Calculated properties

According to HSE, the N_O-Sr_La associate in hexagonal La₂O₃ (remark: shallow levels aren't counted) has a most negative thermodynamically stable charge state of -2 e.
According to HSE, C on As's site in zinc-blende InAs in F-43m has a trap level Et − Ev (0/−1) of 0.02 eV and a trap depth Ec − Et (0/−1) of 0.40 eV.
According to r2SCAN with HSE06 band edges, the Hᵢ defect in 4H-AlN (Δμ at the growth limit of lowest defect ΔHf) has a defect formation energy ΔHD,q (q = +1, EF = EV) of -0.36 eV, a defect formation energy ΔHD,q (q = 0, EF = EV) of 3.59 eV and a defect formation energy ΔHD,q (q = -1, EF = EV) of 5.79 eV.
According to HSE, SiTe(010) in Cmc2₁, no. 36 (terminated by Te over Si, from the bulk band edges) has an ionization energy of 4.90 eV.